HfMo$_{23}$Ge$_8$ (space group #119); DFT-PBEsol; near-Fermi-level density of states (DOS, window half-width ≈ 0.4 eV): 0.490 states/eV per atom
CaPd4Bi2 (space group P42/mnm), Hf substituting for Ca, 1 in 4; r2SCAN+SOC; near-Fermi-level density of states (DOS, window half-width ≈ 0.4 eV): 0.489 states/eV per atom
Ti$_4$WGe$_3$ (space group #15), neutral Ge vacancy (next to 2 Ge and 8 Ti), supercell of 32 atoms; hybrid DFT (HSE06); near-Fermi-level density of states (DOS, window half-width ≈ 0.4 eV): 0.528 states/eV per atom
Sn$_5$Te$_7$ (space group #164), Br substitutional on Te (site 1 of 4), site fraction 1/21; hybrid DFT (HSE06); near-Fermi-level density of states (DOS, window half-width ≈ 0.4 eV): 0.448 states/eV per atom
Y3Ru3Ga8 (space group C2/m), neutral Ga-on-Ru antisite (6-fold site), 28-atom cell; DFT (r2SCAN); near-Fermi-level density of states (DOS, window half-width ≈ 0.4 eV): 0.464 states/eV per atom
Mg$_2$InBi (space group #123); r2SCAN+SOC; near-Fermi-level density of states (DOS, window half-width ≈ 0.4 eV): 0.358 states/eV per atom
Ti$_2$NbIn (space group #123), neutral In-on-Nb antisite, supercell of 32 atoms; rev-vdW-DF2; near-Fermi-level density of states (DOS, window half-width ≈ 0.4 eV): 1.011 states/eV per atom
Pd$_2$Sn (space group #62), Mg substitutional on Sn, site fraction 1/8; DFT (r2SCAN); near-Fermi-level density of states (DOS, window half-width ≈ 0.4 eV): 0.307 states/eV per atom